Calculated properties

Y₂In₅Sn (Pbam), neutral In(Sn) center, 32-atom supercell / r2SCAN / average outward displacement of the defect's nearest neighbors -0.007 Å / largest displacement magnitude among host-lattice atoms 0.046 Å